Simulation summary

## trigonal In2PSb in P3m1
PBEsol results
second-order elastic constant C33: 103.3 GPa
second-order elastic constant C44: 19.43 GPa
Poisson's ratio ν_H in the Hill approximation: 0.304
Vickers hardness predicted by an empirical model: 3.482 GPa
longitudinal sound speed in the polycrystalline material: 3.922 km s⁻¹
isotropic aggregate V_S: 2.082 km s⁻¹